According to hybrid DFT (HSE06), Lu7Sc5O18 [Pm] has a calculated smallest direct band-gap energy E_g,dir of 5.37 eV, a density ρ of 7.91 g cm⁻³ and a formation energy ΔE_cp relative to the most competing phases of 51 meV atom⁻¹.